crystal; space group; method; average volume per atom [Å^3/atom]
MgSc2Fe; P4/mmm; HSE12s; 19.4